La4TeSe3At4 (Cm) by PET-MAD-S 1.6+D3(BJ) (machine-learned potential) -> modulus of rigidity (Hill average) 5.51 GPa, isotropic Young's modulus in the Voigt–Reuss–Hill (VRH) scheme 14.90 GPa, νH 0.352
RbLiWO4 (I-4) by LDA -> modulus of rigidity (Hill average) 11.80 GPa, isotropic Young's modulus in the Voigt–Reuss–Hill (VRH) scheme 31.64 GPa, elastic stiffness coefficient c11 65.40 GPa, elastic stiffness coefficient c12 19.74 GPa, elastic stiffness coefficient c13 16.94 GPa
ScKF4 (P4/mmm) by SevenNet-0 (machine-learned potential) -> modulus of rigidity (Hill average) 35.03 GPa, isotropic Young's modulus in the Voigt–Reuss–Hill (VRH) scheme 90.16 GPa, elastic stiffness coefficient c11 144.3 GPa, elastic stiffness coefficient c12 62.52 GPa, elastic stiffness coefficient c13 28.24 GPa, elastic stiffness coefficient c33 118.6 GPa
InGa5As6 (P31m) by GGA-PBEsol -> modulus of rigidity (Hill average) 38.82 GPa, isotropic Young's modulus in the Voigt–Reuss–Hill (VRH) scheme 97.50 GPa, highest Γ-point phonon frequency of the simulation cell 267.3 cm^-1, mixing enthalpy with respect to P63mc InAs and P63mc GaAs 6.132 meV per atom, νH 0.256, Vickers hardness predicted by an empirical model 5.862 GPa
AsB3O6 (C2) by PET-OMAD-S (machine-learned potential) -> modulus of rigidity (Hill average) 36.10 GPa, isotropic Young's modulus in the Voigt–Reuss–Hill (VRH) scheme 89.10 GPa, νH 0.234, polycrystalline P-wave velocity 5.816 km/s, polycrystalline transverse sound velocity 3.427 km/s, Debye temperature from elastic wave velocities 508.6 K
AlCoB (P4/nmm) by PET-OMat-S (machine-learned potential) -> modulus of rigidity (Hill average) 117.2 GPa, isotropic Young's modulus in the Voigt–Reuss–Hill (VRH) scheme 289.4 GPa, elastic stiffness coefficient c11 293.6 GPa, elastic stiffness coefficient c12 102.6 GPa, elastic stiffness coefficient c13 125.7 GPa, elastic stiffness coefficient c33 353.4 GPa
Cd4HgSSeTe3 (Cm) by GGA-PBEsol -> modulus of rigidity (Hill average) 14.84 GPa, isotropic Young's modulus in the Voigt–Reuss–Hill (VRH) scheme 40.18 GPa, highest Γ-point phonon frequency of the simulation cell 256.9 cm^-1, mixing enthalpy with respect to Cm Cd5SSeTe3 and Cm Hg5SSeTe3 -9.511 meV per atom, νH 0.354, polycrystalline P-wave velocity 3.264 km/s
Ag2CdSiSe2Te2 (C2) by SevenNet-0+D3(BJ) (machine-learned potential) -> modulus of rigidity (Hill average) 6.07 GPa, isotropic Young's modulus in the Voigt–Reuss–Hill (VRH) scheme 17.22 GPa, νH 0.418, polycrystalline P-wave velocity 2.731 km/s, polycrystalline transverse sound velocity 1.024 km/s, Debye temperature from elastic wave velocities 114.5 K
Pb4CdSTe4 (R3m) by PET-OMAD-S (machine-learned potential) -> modulus of rigidity (Hill average) 16.92 GPa, isotropic Young's modulus in the Voigt–Reuss–Hill (VRH) scheme 45.01 GPa, elastic stiffness coefficient c11 63.66 GPa, elastic stiffness coefficient c12 31.30 GPa, elastic stiffness coefficient c13 37.00 GPa, elastic stiffness coefficient c33 59.38 GPa
calcite CaCO3 (R-3c), at 5 GPa by GGA-PBEsol -> modulus of rigidity (Hill average) 33.81 GPa, isotropic Young's modulus in the Voigt–Reuss–Hill (VRH) scheme 91.49 GPa, elastic stiffness coefficient c11 190.1 GPa, elastic stiffness coefficient c12 90.39 GPa, elastic stiffness coefficient c13 83.83 GPa [measured: CaCO3 (R-3c) at ambient pressure: Young's modulus 88.3 GPa (polycrystal, pressed powder compact, 8 um particles, extrapolated to zero porosity, beam bending); CaCO3 (calcite, R-3c) at ambient pressure: shear modulus 32 GPa (isotropic polycrystal average), C11 137.4 GPa (single crystal, 298 K), C12 55.78 GPa (single crystal, 300 K), C13 53.4 GPa (single crystal, 298 K)]
Na2SrGeCl6 (R3) by GGA-PBEsol -> modulus of rigidity (Hill average) 9.09 GPa, isotropic Young's modulus in the Voigt–Reuss–Hill (VRH) scheme 24.37 GPa, elastic stiffness coefficient c11 37.14 GPa, elastic stiffness coefficient c12 21.03 GPa, elastic stiffness coefficient c13 20.33 GPa
AlNiCu4 (P4/mmm) by HSE (remark: doubtful: the cell is unstable against strain in DFT) -> modulus of rigidity (Hill average) 39.98 GPa, isotropic Young's modulus in the Voigt–Reuss–Hill (VRH) scheme 109.3 GPa, elastic stiffness coefficient c11 146.1 GPa, elastic stiffness coefficient c12 137.2 GPa, elastic stiffness coefficient c13 126.8 GPa, elastic stiffness coefficient c33 152.1 GPa
Cs3Cu3As2 (R-3m) by PET-OMat-S (machine-learned potential) -> modulus of rigidity (Hill average) 4.83 GPa, isotropic Young's modulus in the Voigt–Reuss–Hill (VRH) scheme 13.37 GPa, elastic stiffness coefficient c11 27.95 GPa, elastic stiffness coefficient c12 9.86 GPa, elastic stiffness coefficient c13 15.91 GPa, elastic stiffness coefficient c33 38.85 GPa
Zn2Hg4TeSe5 (Cm) by GGA-PBEsol -> modulus of rigidity (Hill average) 17.17 GPa, isotropic Young's modulus in the Voigt–Reuss–Hill (VRH) scheme 46.48 GPa, highest Γ-point phonon frequency of the simulation cell 213.3 cm^-1, νH 0.353, polycrystalline P-wave velocity 3.207 km/s, polycrystalline transverse sound velocity 1.528 km/s
Sc2HfSe4 (Cmmm) by PET-OMat-S (machine-learned potential) -> modulus of rigidity (Hill average) 40.93 GPa, isotropic Young's modulus in the Voigt–Reuss–Hill (VRH) scheme 101.1 GPa, νH 0.235, polycrystalline P-wave velocity 4.392 km/s, polycrystalline transverse sound velocity 2.585 km/s, Debye temperature from elastic wave velocities 301.5 K
BaPbZnO2Br2 (Cm) by SevenNet-l3i5 (machine-learned potential) -> modulus of rigidity (Hill average) 12.17 GPa, isotropic Young's modulus in the Voigt–Reuss–Hill (VRH) scheme 30.20 GPa, νH 0.241, polycrystalline P-wave velocity 2.502 km/s, polycrystalline transverse sound velocity 1.462 km/s, Debye temperature from elastic wave velocities 164.9 K